Computed values

aqueous cleavage of the Si-O bond of Si(OH)2-O in the ring Si(OH)2O(SiH2O)2 (a cluster model of strained SiO2) by HF with H3O⁺, associative reaction path, 1 M etchant as a preformed complex, 3 added explicit waters by LC-ωPBE-D3(BJ)/SMD//B3LYP-D4 (remark: this method missed its lab check) => relative Gibbs energy of the pre-reactive complex (25 °C, separated reactants as zero) 30.9 kJ mol⁻¹, Gibbs energy of activation for TS1 measured from the separated reactants (Si-F formation and H transfer, 25 °C) 65.5 kJ mol⁻¹, relative free energy ΔG of the adduct IM1 at 25 °C (separated reactants taken as zero) 51.0 kJ mol⁻¹, Gibbs free energy change from the isolated reactants to the second transition state (hydrogen transfer) at 25 °C 54.8 kJ mol⁻¹, second-intermediate free energy referenced to the free reactants (adduct, 25 °C) 47.0 kJ mol⁻¹, relative free energy of the product complex (PC) at 25 °C, with the sum of the isolated reactants set to zero 3.8 kJ mol⁻¹
Ge-H bond oxidation by aqueous HO$_2$⁻ (SiGe cluster model GeH(SiH$_3$)F-H), 3 more waters included explicitly, 1 mol dm⁻³ etchant, oxidation proceeds stepwise by PBE0-D3(BJ)/SMD//B3LYP-D4 (remark: this method missed its lab check; no saddle was found, so a constrained structure stands in for it) => Gibbs free energy of the first transition state (Ge-O bond formation) relative to the separated reactants at 25 °C 19.8 kJ mol⁻¹
NH$_2$/NH-terminated amorphous Si$_3$N$_4$ (4.3 NH$_2$/nm², 4.3 NH/nm²), reaction [C2HN3]H* + RuO4 → [C2HN3]ORuO2(OH)* at a full inhibitor layer of 1,2,4-triazole (bound by triazole + NH2* → C2H2N3* + NH3; 3.4 per nm²), less one molecule per cell,, lateral cell area: 1.16 nm² by r2SCAN+rVV10 (remark: one patch of a glass that a learned potential made; the slab has a lower form) => transition-state H–O distance (reacting atoms) 1.50 Å, transition-state C–O distance (reacting atoms) 1.66 Å, transition-state C–H distance (reacting atoms) 1.18 Å
solid Zn2(C7H12NS2)4 (C7H12NS2 has SMILES CC1CCN(C(=S)[S-])CC1), P$\bar{1}$ molecular crystal with 1 formula unit in the primitive unit cell by rev-vdW-DF2 => average zinc–sulfur bond length 2.366 Å, nearest S–H distance between neighboring molecules 2.77 Å, shortest intermolecular H···H distance 2.12 Å, nearest S–C distance between neighboring molecules 3.51 Å, nearest Zn–C distance between neighboring molecules 4.27 Å
alpha-Al$_2$O$_3$, Ge$_{Al}$–V$_{O}$ center, most stable geometry for each charge state by HSE06 hybrid DFT (remark: not checked against measurements) => defect relaxation volume for q = 0 5.4 Å³
loss of one Br atom from adsorbed AlBr$_2$ to the Mo(321) surface, leaving AlBr* and Br* by harmonic transition-state theory on rev-vdW-DF2 (remark: this method missed its lab check on barriers; no saddle, as the path falls straight to the products; a reactant or product has no intact minimum) => log10(k$_{rev}$/s⁻¹) at 300 °C, per site at unit coverages 5.5
iridium cluster (n = 5) on a bare IrO$_2$(110) substrate, most stable configuration found, no reaction with the surface by RPBE (remark: the same calculation in r2SCAN+rVV10 missed its lab check; may include a change of the surface itself; the thin slab distorts) => energy gain per atom on clustering of isolated adatoms (positive if clustering is favourable) 1.71 eV, detachment energy of one atom to an isolated adatom 2.63 eV
Pca2_1 ZrO$_2$ (110) slab in vacuum (8 cation layers), c-axis polarization, substitution of 2 F for one O on both sides of the slab (3 per side, cell area 37 Å²) by r2SCAN+rVV10 (remark: not checked against measurements; it may have no barrier to the lower form; only metastable) => mean bond length of F bound to 1 cation (at the face with the lower vacuum level) 1.88 Å, mean Bader charge of F bound to 1 cation (at the face with the lower vacuum level) -0.65 e, average bond length of 2-fold coordinated F at the surface with the lower vacuum level 2.16 Å, average Bader charge of 2-fold cation-coordinated fluorine at the lower-vacuum-level surface -0.75 e, average bond length of 3-fold coordinated F at the surface with the lower vacuum level 2.23 Å, average Bader charge of 3-fold cation-coordinated fluorine at the lower-vacuum-level surface -0.77 e